Simulation summary

| compound | case | functional | remark | C_Q(¹⁷O) [MHz] |
|---|---|---|---|---|
| InGaZnO<sub>4</sub> (amorphous, quench rate = 3 K/ps) | O atom (bonded to 2 In and 2 Ga; to 1 In and 2 Ga without the defect; 3.13 Å from the defect) at an O vacancy holding one H (charge +1; as H on metal; the missing O was bonded to 2 In, 1 Ga and 1 Zn; nearest metals In at 2.1 Å, Zn at 2.2 Å, Ga at 2.2 Å, In at 2.8 Å and Ga at 3.3 Å) | LAK on r²SCAN geometries | such values missed their lab check; a learned potential made the glass; includes a lasting rearrangement of the glass | 2.53 |